Computed values

LaGaAl3 [I4mm] | PBEsol | calculated E_gap 0.00 eV
Hf2Co3Al [P63/mmc] | HSE06 | calculated E_gap 0.00 eV
antifluorite K2ReBr6 | HSE06 (remark: not the ground state) | calculated E_gap 2.40 eV
ZrSSe [Pmn21], free-standing 2D crystal, 5-layer | LDA (remark: doubtful: the result may owe much to the strain of another method's geometry) | calculated E_gap 0.44 eV [lab value: ZrSSe (P-3m1): band gap 1.46 eV (single crystal, n-type, approximate)]
Ni3C [P6322], (11-20) face, 9.0 Å thick layer | HSE06 | calculated E_gap 0.00 eV
CdInSbSe, film with its surfaces parallel to the (11-20) planes, roughly 9 angstroms thick, using the ordered phase's crystallographic axes, outermost antimony atoms replaced by bismuth | LDA | calculated E_gap 1.00 eV
Sc3In2Se6 [C2/m], (010) face, 11.5 Å thick layer | HSE06 | calculated E_gap 0.00 eV
Ba2SbSnP [P21/m], (010) face, 9.2 Å thick layer | HSE06 | calculated E_gap 1.34 eV